Simulation summary

the reaction AlH(N(CH3)3)* → Al(N(CH3)3)* + H* on Al-terminated NiAl(100) was studied in rev-vdW-DF2, where its Al-H distance in the transition state (breaking bond) equals 2.83 Å, its magnitude of the transition state's imaginary frequency (rigid slab) equals 422 cm-1 and its zero-point correction to the forward barrier equals -0.06 eV.